ωB97M-V//ωB97X-D3(BJ) run on gaseous C2F4, name: tetrafluoroethylene (remark: not checked against measurements; spin-contaminated; the ion is at best metastable) finished: VDE of the anion = 1.90 eV